[rev-vdW-DF2//r2SCAN+rVV10] amorphous SiO2 with 4.1 OH per nm², etch step (*O)SiF3 + CHF3(g) → *OCHF2 + SiF4(g) (CHF3 breaking the last Si-O back bond; once the site has reacted with 2 HF), at the Si that starts bonded to F at 1.56, F at 1.57, F at 1.57 and O at 1.60 Å, whose 1.60 Å bond breaks, 1.45 nm² cell (remark: not checked against measurements; a better way to the gas may need less; one patch of a glass that a learned potential made; one site of one small amorphous model; the surface is metastable, as it has a lower form): E_des of the gaseous product = 0.24 eV